Within PBE0, a Pb dopant on a Cd site (site 2 of 2) in MgCd2Te3 [Cc] (1 out of 12) is found to have a calculated largest energy gap near the Fermi level of 2.286 eV and a calculated electronic gap between occupied and empty levels of 2.286 eV.
Within DFT-PBEsol, a neutral Cr-on-Si antisite defect in Nb2Cr3Si [R-3m] (24-atom supercell, elemental reference states) is found to have an E_f of 2.0 eV.